## Nb₄Ta₃C₂N₅ in R3m, under 4 GPa
DFT-PBEsol results
density of states within about 0.4 eV of the Fermi energy: 0.386 states/eV per atom